First-principles data

Within r2SCAN+SOC, NpO2 (neptunium oxide) (Fm-3m) is found to have a net moment of 0.96 μB per atom. Cs2InCrI2Cl4 (I4/mmm) was studied in HISS, where its net moment equals 0.30 μB per atom. The (11-20) surface of TlMnVCl6 (P312) (12.6 Å film) was studied in DFT (r2SCAN), where its net moment equals 0.78 μB per atom. Within DFT (r2SCAN), the (1 1 0) intermetallic Co3Cu surface (P4/mmm) (slab thickness = 3.5 Å) is found to have a net moment of 1.45 μB per atom. RuCoNiAl (I-4m2) was studied in DFT (r2SCAN), where its net moment equals 0.88 μB per atom. Within DFT (PBEsol), a slab model of the (110) surface of Mn2FeGe (manganese iron germanide) (thickness ≈ 8 Å, Re substituted for the outermost Mn) (remark: doubtful) is found to have a net moment of 0.27 μB per atom. the (10-10) intermetallic Ir5Co surface (P-62m) (slab thickness = 12.1 Å) was studied in DFT (r2SCAN) (remark: not the ground state), where its net moment equals 0.43 μB per atom. A slab model of the (101) surface of intermetallic CrAl4 (thickness ≈ 12 Å, indexed as {215} in the underlying tetragonal cell) was studied in hybrid DFT (HSE06), where its net moment equals 0.55 μB per atom. intermetallic CoAg2Cu2 (I4/mmm) was studied in DFT (r2SCAN), where its net moment equals 0.35 μB per atom. Within DFT (r2SCAN), the (0001) intermetallic VCo3 surface (R-3m) (slab thickness = 19.9 Å) (remark: doubtful) is found to have a net moment of 0.52 μB per atom. Within hybrid DFT (HSE06), the (1 1 0) intermetallic Hf2FeCu surface (Fm-3m) (slab thickness = 4.5 Å) is found to have a net moment of 0.04 μB per atom. The (11-20) surface of RbLiRuF6 (rubidium lithium ruthenium fluoride) (P312) (slab thickness = 10.6 Å) was studied in DFT (PBEsol), where its net moment equals 0.33 μB per atom. SrMgCuF8 (Cm) was studied in LDA+U, where its net moment equals 0.09 μB per atom. Within DFT (r2SCAN), the (100) surface of VPd7 (I4/mmm) (5.8 Å film) is found to have a net moment of 0.10 μB per atom. Within WC, the (1 1 0) intermetallic VRuCoGa surface (F-43m) (slab thickness = 6.2 Å) (remark: doubtful) is found to have a net moment of 0.00 μB per atom. Within DFT (PBEsol), MnAgIn2Se4 (I-42m) is found to have a net moment of 0.53 μB per atom. The (11-20) surface of NiCo2Ge2 (nickel cobalt germanide) (P-6m2) (slab thickness = 7.7 Å) was studied in hybrid DFT (HSE06) (remark: not the ground state), where its net moment equals 0.72 μB per atom. Within DFT (PBEsol), the (1 1 0) intermetallic HfZrRuCo surface (F-43m) (slab thickness = 9.0 Å) is found to have a net moment of 0.00 μB per atom. The (100) surface of Fe2Ir (C2/m) (8.3 Å film) was studied in BEEF-vdW, where its net moment equals 2.11 μB per atom. The (010) surface of CoIn2 (Fddd) (7.0 Å film) was studied in hybrid DFT (HSE06), where its net moment equals 0.53 μB per atom. MnGeSe4 (P2/m) was studied in r2SCAN+rVV10, where its net moment equals 0.46 μB per atom. the (11-20) intermetallic MnFe2Ni surface (P3m1) (slab thickness = 4.9 Å) was studied in DFT (LDA), where its net moment equals 2.48 μB per atom. Within DFT (r2SCAN), the (1 0 0) surface of Hf4VN4 (hafnium vanadium nitride) (I4/m) (slab thickness = 3.4 Å) is found to have a net moment of 0.33 μB per atom. Within GAM, an isolated sheet of NiPSe3 (C2/m) (number of layers: 1) (remark: not the ground state) is found to have a net moment of 0.36 μB per atom. Within DFT (r2SCAN), the (1 0 1) tetragonal GdNbO4 surface (slab thickness = 9.4 Å) is found to have a net moment of 1.17 μB per atom. intermetallic Co4Pd (P-3m1) was studied in DFT (LDA), where its net moment equals 1.36 μB per atom. Within PBEsol+SOC, the (1 0 0) intermetallic Tb2Ni2Sn surface (P4/mbm) (slab thickness = 7.2 Å) is found to have a net moment of 2.38 μB per atom. Within DFT (r2SCAN), FeCuO (iron copper oxide) (P4/nmm) (remark: not the ground state) is found to have a net moment of 1.29 μB per atom. The (1 0 0) surface of Fe2PdAl2B2 (iron palladium aluminum boride) (Cmmm) (slab thickness = 4.3 Å) was studied in HISS, where its net moment equals 0.79 μB per atom. Within DFT (r2SCAN), intermetallic CrMoRu6Al4 (Amm2) is found to have a net moment of 0.16 μB per atom. Within hybrid DFT (HSE06), a slab model of the (100) surface of intermetallic Mg2Ru2Sn (about 10 Å thick, orientation given in the ordered crystal's axes, with silver in place of the outermost magnesium) (remark: doubtful: the cells may be in different spin or electronic states, so their differences needn't come from the stated change) is found to have a net moment of 0.44 μB per atom. Within DFT (PBEsol), MnCu2Al Heusler alloy is found to have a net moment of 0.86 μB per atom. In experiments on it, the saturation moment per atom is 1 μB (L2_1 (Heusler), approximate, per Mn atom, fully ordered, extrapolated to 0 K).